When Ag2TeI6 (R-3) is calculated with PET-OMat-S+D3(BJ) (machine-learned potential), the formation energy is -0.4 eV per atom.